Calculated properties

| Compound | Symmetry | System | Theory | Remark | Bader charge on Au for defect charge state q = +1 [e] |
|---|---|---|---|---|---|
| ordered ZnSe0.25S0.75 | P-43m, cubic | gold at the zinc position, ordered phase of the alloy | r2SCAN meta-GGA | this charge state isn't settled | 0.31 |